Calculated properties

| compound | case | functional | remark | result |
|---|---|---|---|---|
| TaSn2/In2AsP(001) Schottky contact | - | r²SCAN with HSE06 band edges | this method failed its lab check | electron Schottky barrier 0.02 eV; hole Schottky barrier 0.73 eV |
| HfO2(010) [Pbca]/SrTe(100) interface | - | r²SCAN+rVV10 | - | work of separation 0.89 J m-2; minimum distance across the interface d_min 2.38 Å; dipole potential step across the interface 1.14 eV |
| Te3SeO8(001)/BAs(110) interface | - | r²SCAN+rVV10 | - | work of separation 0.32 J m-2; minimum distance across the interface d_min 1.47 Å; dipole potential step across the interface -1.59 eV |
| junction between ZnO and Zn0.75Mg0.25O, (0001) orientation, at the in-plane lattice constant of GaN | - | HSE06 + spin-orbit coupling | - | conduction band offset ΔEc (positive if lower in ZnO) 0.338 eV; computed Eg(ZnO) 2.459 eV; computed Eg(Mg0.25Zn0.75O) 3.022 eV |
| ZrSiS(001)/Y2MoO6(100) interface | - | r²SCAN+rVV10 | - | minimum distance across the interface d_min 2.19 Å; dipole potential step across the interface 0.64 eV |
| Fddd TiSi2(010) on Pnnm CaBr2(110) | - | r²SCAN+rVV10 | this method failed a lab check: work of separation | work of separation 0.45 J m-2 |
| Al(001)/GaAs(001) interface with As termination and S on the As site | areal density 1.56 × 10¹⁴ cm⁻² | HSE06 | an idealized interface; the same calculation in r2SCAN failed its lab check on Si and Ge | change in electron barrier height upon doping -0.38 eV |
| RhTa on amorphous HfSiO4 | - | r2SCAN | a learned potential made the glass | work function of the separated electrode 4.150 eV; unrelaxed W_sep 1.832 J m-2 |
| rhombohedral MoS2(0001)/cubic PbTiO3(100) heterojunction | - | r²SCAN+rVV10 with HSE06 band edges | - | valence band offset ΔEv (positive if lower in PbTiO3) 0.30 eV; conduction band offset ΔEc (positive if lower in PbTiO3) -0.99 eV |
| F-43m GaN(100) on Pmc21 ScAlN2(010) [wurtzite (10-10)] | - | r²SCAN+rVV10 | - | work of separation 3.05 J m-2; minimum distance across the interface d_min 1.78 Å; dipole potential step across the interface 2.01 eV |
| Cr(110) on rutile-type TiO2(101) | - | r²SCAN+rVV10 | - | film–substrate separation 1.34 Å |
| ZrB12/6H-SiC(000-1) Schottky contact | - | r²SCAN with HSE06 band edges | this method failed its lab check | electron Schottky barrier 1.48 eV; hole Schottky barrier 1.43 eV |